HSE06-D3(BJ)//r2SCAN+rVV10 gives the reaction O-WCl5* + H → O-WCl4* + HCl (ligand's removal by a hydrogen atom; following O-H* + WCl6 → O-WCl5* + HCl; the grafted W is bonded to one O of the surface) on OH-terminated α-cristobalite SiO2(101) with 4.9 OH nm⁻² as single silanols (cell area 1.63 nm²) a calculated thin-slab band gap including surface states before the reaction of 3.14 eV, an E_HOMO (slab, vs. vacuum, before reaction) of -8.95 eV, a slab LUMO energy relative to vacuum before the reaction step of -5.81 eV, a calculated post-reaction bandgap of the thin slab with surface states included and any volatile product desorbed of 2.05 eV, a highest occupied level of the slab relative to the vacuum level after the reaction and removal of any gaseous product of -6.92 eV and a vacuum-referenced LUMO level of the slab after the step and desorption of any gaseous product of -4.88 eV.

HSE06-D3(BJ)//r2SCAN+rVV10 predicts that the reaction N-H* + [Cu(iPr-amd)]2 → N-Cu2(iPr-amd)* + HiPr-amd (first ligand exchange; iPr-amd = N,N'-diisopropylacetamidinato) on (0001) surface of β-Si3N4 covered with NH2 (6.0 nm⁻²) and NH (6.0 nm⁻²) (cell area 1.50 nm²) has a calculated thin-slab band gap including surface states before the reaction of 4.14 eV, an E_HOMO (slab, vs. vacuum, before reaction) of -4.87 eV, a slab LUMO energy relative to vacuum before the reaction step of -0.73 eV, a calculated post-reaction bandgap of the thin slab with surface states included and any volatile product desorbed of 3.64 eV, a highest occupied level of the slab relative to the vacuum level after the reaction and removal of any gaseous product of -4.38 eV and a vacuum-referenced LUMO level of the slab after the step and desorption of any gaseous product of -0.74 eV.

HSE06-D3(BJ)//r2SCAN+rVV10 gives the reaction N-H* + ZrCl4 → N-ZrCl3* + HCl (first ligand exchange) on AlN (10-10) facet with one Al–NH2 bond per top Al and one N–H bond per top N (cell area 0.93 nm²) (remark: other bonds change too) a calculated post-reaction bandgap of the thin slab with surface states included and any volatile product desorbed of 4.56 eV, a highest occupied level of the slab relative to the vacuum level after the reaction and removal of any gaseous product of -7.29 eV and a vacuum-referenced LUMO level of the slab after the step and desorption of any gaseous product of -2.73 eV.

HSE06-D3(BJ)//r2SCAN+rVV10 gives the etch step *Zr + *OH + HBr(g) → *Zr-Br + H2O(g) (HBr turning OH into H2O; once the site has reacted with 1 HBr) on monoclinic ZrO2 (001) surface without adsorbates (cell area 1.07 nm²) (remark: the path doesn't form the gaseous product; the surface is metastable, as it has a lower form) a calculated Eg of the thin slab at the TS, surface states included of 4.16 eV.

HSE06-D3(BJ)//r2SCAN+rVV10 predicts that the etch step CF3I(g) → CF3 (on 1 O) + I (on 1 Al), with the surface's O-Al and O-Al formed, and O-Al parted (CF3I breaking its C-I bond) on bare amorphous Al2O3 (1.11 nm² cell) (remark: one patch of a glass that a learned potential made) has a calculated band gap of the thin slab before the reaction step, including surface states of 5.36 eV, a HOMO level of the slab before the etch step (E_vac = 0) of -8.05 eV, a lowest unoccupied level of the slab relative to the vacuum level before reaction of -2.69 eV, a calculated Eg of the thin slab at the TS, surface states included of 3.12 eV and a calculated electronic gap of the thin slab model with surface-bound products, counting surface states of 3.96 eV.

HSE06-D3(BJ)//r2SCAN+rVV10 predicts that the reaction PH2C(CH3)3(g) → PHC(CH3)3* + H* (dissociative adsorption; PHC(CH3)3 goes to the In atom and H to the P atom) at two top atoms that face each other across a trough (bare In and bare P) on clean InP(110) (1.47 nm² cell) (remark: its k-points omit Γ, so the gap may be too wide) has a calculated thin-slab band gap including surface states before the reaction of 2.37 eV, an E_HOMO (slab, vs. vacuum, before reaction) of -5.83 eV, a slab LUMO energy relative to vacuum before the reaction step of -3.46 eV, a calculated thin-slab Eg at the TS including surface states of 2.27 eV and a calculated E_gap (thin slab, incl. surface states, products adsorbed) of 2.19 eV.

HSE06-D3(BJ)//r2SCAN+rVV10 predicts that the etch step *Ga + *NH + HF(g) + H2O(g) → *Ga-F + *NH-H + H2O(g) (HF splitting its H-F bond over Ga and NH, with H2O as the proton's relay) on (10-10)-oriented GaN with one Ga–NH2 bond per surface Ga and one N–H bond per surface N (cell area 0.99 nm²) has a calculated band gap of the thin slab before the reaction step, including surface states of 3.57 eV, a HOMO level of the slab before the etch step (E_vac = 0) of -5.74 eV, a lowest unoccupied level of the slab relative to the vacuum level before reaction of -2.17 eV, a calculated Eg of the thin slab at the TS, surface states included of 3.44 eV, a calculated Eg (thin slab with surface states, after the step, any gaseous product desorbed) of 3.53 eV and a highest occupied energy level of the slab relative to vacuum after the reaction step and removal of any gaseous product of -6.06 eV.

HSE06-D3(BJ)//r2SCAN+rVV10 predicts that the reaction O-H* + TiCl4 → O-TiCl3* + HCl (first ligand exchange) on hydroxylated m-HfO2(-111) (2.3 terminal OH, 2.3 bridging OH and 2.3 H2O nm⁻²) (cell area 1.31 nm²) (remark: other bonds change too) has a calculated post-reaction bandgap of the thin slab with surface states included and any volatile product desorbed of 4.48 eV, a highest occupied level of the slab relative to the vacuum level after the reaction and removal of any gaseous product of -8.06 eV and a vacuum-referenced LUMO level of the slab after the step and desorption of any gaseous product of -3.58 eV.

HSE06-D3(BJ)//r2SCAN+rVV10 gives the etch step (*C)3Si(OH) + H2O(g) + H2O(g) → (*C)2Si(OH)2 + *CH + H2O(g) (H2O breaking the Si-C back bond, with a second H2O as the proton's relay) on H-terminated 4H-SiC(0001) (one H per surface Si atom) (cell area 0.98 nm²) (remark: on the hexagonally stacked one of this polytype's two terraces) a calculated band gap of the thin slab before the reaction step, including surface states of 3.42 eV, a HOMO level of the slab before the etch step (E_vac = 0) of -6.41 eV and a lowest unoccupied level of the slab relative to the vacuum level before reaction of -2.99 eV.

HSE06-D3(BJ)//r2SCAN+rVV10 predicts that the etch step (*Si)2SiCl2 → the surface without it + SiCl2(g) (SiCl2 leaving; once the site has reacted with 1 HCl) on Si0.5Ge0.5(100)-(2×1), with one Cl on each dimer atom (at the Si that starts bonded to Cl at 2.06, Cl at 2.07, Si at 2.36 and Si at 2.38 Å, whose 2.36 Å bond breaks, whose 2.38 Å bond breaks, 1.22 nm² cell) (remark: includes the strain of a crowded layer; its k-points omit Γ, so the gap may be too wide; one random arrangement of the alloy; other bonds change too) has a calculated Eg (thin slab with surface states, after the step, any gaseous product desorbed) of 1.07 eV, a highest occupied energy level of the slab relative to vacuum after the reaction step and removal of any gaseous product of -6.59 eV and a vacuum-referenced energy of the slab's lowest unoccupied state after reaction and desorption of any volatile product of -5.51 eV.

HSE06-D3(BJ)//r2SCAN+rVV10 gives the reaction Si-H* + P(NMe2)3 → Si-P(NMe2)2* + HNMe2 (ligand exchange on a hydrogen-ended surface) on Si(100)-2×1 fully terminated by H–Si–Si–H dimers (cell area 1.18 nm²) (remark: its k-points omit Γ, so the gap may be too wide) a calculated thin-slab band gap including surface states before the reaction of 2.12 eV, an E_HOMO (slab, vs. vacuum, before reaction) of -5.50 eV, a slab LUMO energy relative to vacuum before the reaction step of -3.38 eV and a calculated thin-slab Eg at the TS including surface states of 1.74 eV.

HSE06-D3(BJ)//r2SCAN+rVV10 gives the reaction Zn (adatom) + Ga (top layer) → Zn (top layer) + Ga (adatom) (incorporation of an adatom) on clean GaP(110) (1.25 nm² cell) (remark: its k-points omit Γ, so the gap may be too wide) a calculated gap of the thin slab with its surface states (with Zn as an adatom) of 2.06 eV, a highest occupied level of the slab (with Zn as an adatom, relative to vacuum) of -5.53 eV, a lowest unoccupied level of the slab (with Zn as an adatom, relative to vacuum) of -3.46 eV, a calculated gap of the thin slab with its surface states (with Zn in the top layer, and the Ga atom that it displaced as an adatom nearby) of 2.24 eV, a highest occupied level of the slab (with Zn in the top layer, and the Ga atom that it displaced as an adatom nearby, relative to vacuum) of -5.68 eV and a lowest unoccupied level of the slab (with Zn in the top layer, and the Ga atom that it displaced as an adatom nearby, relative to vacuum) of -3.44 eV.